We ran r2SCAN on ordered Nb₀.₅Ta₀.₅W [P2/m] and found that its density of states within about 0.2 eV of the Fermi level is 0.723 states/eV per atom and its mean Fermi velocity is 5.564 10⁵ m/s. When Hf2GeSiO8 [I-4] is calculated with PBE, the computed band gap is 4.5 eV. We ran PBE on an isolated sheet of GaS (gallium(II) sulfide) (uniaxial strain of +1% in the sheet plane, transverse to the shortest primitive vector, no Poisson relaxation) and found that its lowest optical phonon at the zone centre (negative if imaginary) is 67.58 cm⁻¹. When an isolated sheet of Se₂Te₂VZr is calculated with r2SCAN (remark: doubtful), the net magnetic moment is 0.2 μB/atom. When ordered Ta₀.₃₇₅Nb₀.₆₂₅N [Imm2] (under uniaxial strain of +2.4% in the [001] direction) is calculated with LAK, the density of states within about 0.4 eV of the Fermi level is 0.160 states/eV per atom. We ran LAK on an isolated sheet of PbSe (lead selenide) (ε_biax = -1% in plane) and found that its hole mass (harmonic mean over directions) is 0.134 m_e. We ran LDA on RhCo [R-3m] (at 4.5 GPa) (remark: doubtful) and found that its volume is 12 Å³/atom. When lanthanum aluminum arsenide (La₂AlAs₃) [P-6m2] (pressurized to 1.5 GPa) is calculated with PBEsol, the density of states within about 0.2 eV of the Fermi level is 0.520 states/eV per atom. When Cl₃Cs₂I₃Ni₂ [Cm] (antiferromagnetic order between adjacent (001) planes) is calculated with PBE, the largest spin moment on one atom is 1.340 μB and the energy relative to the ferromagnetic start is -4.79 meV per Ni atom. We ran PBE+U on lithium vanadium iron oxide (LiV₄Fe₃O₁₂) [R-3] and found that its largest spin moment on one atom is 3.700 μB. When Br₂Cd₃Cl₂F₂ [Fmmm] is calculated with PBEsol, the lattice constant a is 8.465 Å, the lattice constant b is 10.57 Å, the lattice constant c is 11.29 Å, the density is 3.985 g/cm³, the mean distance to the nearest neighbour is 2.366 Å and the shortest distance from F to its first shell of neighbours is 2.116 Å. We ran PBE on SrSnO3 [Cmcm] and found that its energy relative to the Imma structure is 45.43 meV/atom. We ran mBJ on SiO₂ (silica) [P6₂22] (remark: doubtful) and found that its hole mass (harmonic mean over directions) is 3.506 m_e. We ran PBE on Ti3InN4 [Pm-3m] and found that its volume is 11 Å³/atom. When wurtzite lithium iodide ((0001)-plane biaxial strain: -1.5%) is calculated with GLLB-SC, the mean electron effective mass is 0.35 m_e. When lanthanum yttrium scandium oxide (LaYSc₂O₆) [P-3m1] (+5.4% shear, axes [11-20] and [0001]) is calculated with r2SCAN+rVV10 (remark: doubtful), the hole mass (harmonic mean over directions) is 1.697 m_e. When ruthenium germanide (RuGe) [Pm-3m] is calculated with PBE, the volume is 14 Å³/atom. We ran PET-OMAD-S+D3(BJ) (machine-learned potential) on BiSb₅Te₆ [P3m1] and found that its lowest optical phonon at the zone centre (negative if imaginary) is 27.43 cm⁻¹. When ordered Sc₀.₇₅Al₀.₂₅N [Pm-3m] is calculated with PBE, the bulk modulus is 204 GPa. When CoIrGeSi [Pmm2] is calculated with PBE (remark: doubtful), the spin polarisation near the Fermi level is -26.56 %. When WMoTe4 [P-6m2] is calculated with LDA, the elastic constant C33 is 54.69 GPa, the elastic constant C44 is 27.85 GPa and the Poisson's ratio (Hill average) is 0.172. When MnB2 [P6/mmm] is calculated with rSCAN, the net magnetic moment is 0.0 μB/atom. In experiments on MnB2 (P6/mmm), the saturation moment per atom is 0.0633 μB (AlB2 type). We ran LAK on ordered Ta₅Ge₁.₅Si₁.₅ [Fmm2] (under uniaxial strain of +3% in the [001] direction) and found that its volume is 17 Å³/atom. When CuAu-type BiNa is calculated with PBE, the density of states within about 0.2 eV of the Fermi level is 0.349 states/eV per atom and the mean Fermi velocity is 11.26 10⁵ m/s. When Na4RuIrO6 [C2] (+1.5% uniaxial strain along [100], other dimensions held) is calculated with PBEsol, the largest spin moment on one atom is 1.499 μB, the energy relative to the unstrained cell is 1.332 meV/atom and the uniaxial stress, positive in tension is 2.907 GPa. When zirconium ruthenium niobium nitride (ZrRu₂Nb₂N₅) [Imm2] is calculated with PBE, the density of states within about 0.2 eV of the Fermi level is 0.515 states/eV per atom. We ran r2SCAN on an isolated sheet of Bi₂GaSbTe₆ (remark: doubtful) and found that its ionization energy is 5.3 eV. We ran MACE-MPA-0 (machine-learned potential) on TiNb₃Co₄ intermetallic [P4/mmm] ((001)-plane biaxial strain: -1%) (remark: doubtful: it relaxed to a cell whose proportions differ from the given one's by over 8%) and found that its energy relative to the unstrained cell is 2.251 meV/atom and its mean in-plane stress, positive in tension is -2.397 GPa. We ran vdW-DF2 on RuFe intermetallic [Pm-3m] and found that its net magnetic moment is 1.6 μB/atom. When hafnium cobalt platinum silicide (HfCo₂PtSi₄) [Pm] is calculated with PBE, the density of states within about 0.2 eV of the Fermi level is 0.443 states/eV per atom. When ordered Ge₀.₆₂₅Si₀.₃₇₅ [Cm] (under uniaxial strain of -1% in the [010] direction) is calculated with PBE, the lattice constant a is 14.85 Å, the lattice constant b is 3.937 Å, the lattice constant c is 6.902 Å, the density is 4.158 g/cm³, the mean distance to the nearest neighbour is 2.415 Å and the shortest distance from Si to its first shell of neighbours is 2.387 Å. We ran r2SCAN+rVV10 on CGe₂Pb [P3m1] (pressurized to 6 GPa) and found that its volume is 18 Å³/atom.